Simulation summary

- substitutional Pd on the Ti site in amorphous TiSi, mean of the per-site values: PBEsol on r²SCAN geometries (remark: not checked against measurements; a learned potential made the glass; other atoms move most in some hops; sites were chosen for an easy hop of the host's atom) migration barrier into a neighboring Ti vacancy 0.39 eV